Computed values

compound  symmetry  theory  remark  result  experiment
Na6Mn5Te8  No. 5  DFT-r2SCAN  the magnetic order is undecided  maximum magnetic moment on an individual atom 4.34 μ_B; net magnetization 0.10 T; ferromagnetic stabilization energy relative to the lowest competing magnetic order -211.5 meV per magnetic atom  -
VMnSb4  I422  DFT-r2SCAN  -  maximum magnetic moment on an individual atom 3.71 μ_B; net magnetization 0.18 T; absolute spin polarisation at the Fermi level 29 %  -
Ni2CoTe2  No. 5  DFT-r2SCAN  -  maximum magnetic moment on an individual atom 1.54 μ_B; net magnetization 0.00 T; absolute spin polarisation at the Fermi level 0.0 %; ferromagnetic stabilization energy relative to the lowest competing magnetic order -69 meV per magnetic atom  -
Lu3NiCo2O9  No. 19  r²SCAN+U  the magnetic order is undecided  maximum magnetic moment on an individual atom 1.61 μ_B; net magnetization 0.00 T  -
Ca2Cu3Mn3O12  No. 2  r²SCAN+U  the magnetic order is undecided  maximum magnetic moment on an individual atom 2.67 μ_B; net magnetization 0.20 T; ferromagnetic stabilization energy relative to the lowest competing magnetic order -32 meV per magnetic atom  -
YCo5  P6/mmm  DFT-r2SCAN  -  maximum magnetic moment on an individual atom 1.86 μ_B; net magnetization 1.12 T; absolute spin polarisation at the Fermi level 79 %; ferromagnetic stabilization energy relative to the lowest competing magnetic order 72 meV per magnetic atom  ordered moment 1.74 μB (CaCu5 type, for Co, neutron diffraction), saturation magnetisation 1.06 T (CaCu5 type, 298 K)
Na3Li4Cu2Cl11  No. 2  DFT-r2SCAN  -  maximum magnetic moment on an individual atom 0.58 μ_B; net magnetization 0.00 T; ferromagnetic stabilization energy relative to the lowest competing magnetic order -7.8 meV per magnetic atom  -
VOF  Pnma  DFT-r2SCAN  -  maximum magnetic moment on an individual atom 1.52 μ_B; net magnetization 0.66 T; ferromagnetic stabilization energy relative to the lowest competing magnetic order 4 meV per magnetic atom  -
CrCmO3  R-3c  r²SCAN+U  -  maximum magnetic moment on an individual atom 6.38 μ_B; net magnetization 0.00 T; ferromagnetic stabilization energy relative to the lowest competing magnetic order -49 meV per magnetic atom  -
hexagonal MnNiGa  No. 194  DFT-r2SCAN  -  maximum magnetic moment on an individual atom 3.76 μ_B; net magnetization 1.19 T; absolute spin polarisation at the Fermi level 3 %; ferromagnetic stabilization energy relative to the lowest competing magnetic order 77 meV per magnetic atom  -
Fe9Cr3O16  No. 12  r²SCAN+U  -  maximum magnetic moment on an individual atom 4.00 μ_B; net magnetization 0.31 T; ferromagnetic stabilization energy relative to the lowest competing magnetic order -65 meV per magnetic atom  -
BeMnWBr7  No. 20  r²SCAN+U+rVV10  -  maximum magnetic moment on an individual atom 4.52 μ_B; net magnetization 0.00 T  -